Computed values

La2Zr2Cu2O (I4/mmm)
functional: DFT-r2SCAN
bulk elastic modulus: 91 GPa

L12 Pt3In (Pm-3m)
functional: DFT-r2SCAN
bulk elastic modulus: 220 GPa

V4N (P3121)
functional: DFT-r2SCAN
bulk elastic modulus: 213 GPa

BeGa5SiBAs8 (P-42m)
functional: DFT-r2SCAN
bulk elastic modulus: 81 GPa

Ca2CdZnZr2Ti2O12 (P42)
functional: DFT-r2SCAN
bulk elastic modulus: 191 GPa

InZrTe (P4/nmm)
functional: DFT-r2SCAN
bulk elastic modulus: 85 GPa

olivine-type Ca2SnS4
functional: DFT-r2SCAN
bulk elastic modulus: 42 GPa

Sc4VCr7B8C4 (Amm2)
functional: DFT-r2SCAN
bulk elastic modulus: 194 GPa

Tc4N (P2/m)
functional: DFT-r2SCAN
bulk elastic modulus: 330 GPa

Ru2VGe (Fm-3m)
functional: DFT-r2SCAN
bulk elastic modulus: 258 GPa

Zn3SiO4(O2) (C2221)
functional: DFT-r2SCAN
bulk elastic modulus: 110 GPa

TaVC (Pnma)
functional: DFT-r2SCAN
bulk elastic modulus: 259 GPa

TaNbCH (P3m1)
functional: DFT-r2SCAN
bulk elastic modulus: 236 GPa

Cd9O2S7 (P-4m2)
functional: DFT-r2SCAN
bulk elastic modulus: 69 GPa

Sr2BeSi2O7 (P42/mnm)
functional: DFT-r2SCAN
bulk elastic modulus: 112 GPa

LiFeSi2O6 (P43)
functional: r²SCAN+U
bulk elastic modulus: 54 GPa

TiV (Pm-3m)
functional: DFT-r2SCAN
bulk elastic modulus: 121 GPa

YCo2B2 (I4/mmm)
functional: DFT-r2SCAN
bulk elastic modulus: 155 GPa

Ta3CoB5 (P-62c)
functional: DFT-r2SCAN
bulk elastic modulus: 306 GPa

DyTcB2 (Pnma)
functional: DFT-r2SCAN
bulk elastic modulus: 196 GPa

Ta4CN3 (P-6m2)
functional: DFT-r2SCAN
bulk elastic modulus: 343 GPa

Ba6Y2Ti4O17 (P63/mmc)
functional: DFT-r2SCAN
bulk elastic modulus: 112 GPa

CaIr2Be3 (P6/mmm)
functional: DFT-PBEsol
bulk elastic modulus: 144 GPa

Ca2IrTaO6 (P21/c)
functional: DFT-PBEsol
bulk elastic modulus: 191 GPa